Simulation summary

When electron carriers in RbPO$_{2}$F$_{2}$ (rubidium difluorophosphate) (space group Pnma) is calculated with HSE06+SOC, the thermopower at 300 K for a doping level of 1e+18 cm⁻³ is -412 μV/K, the thermopower at 300 K for a doping level of 1e+19 cm⁻³ is -220 μV/K and the thermopower at 300 K for a doping level of 1e+20 cm⁻³ is -72 μV/K.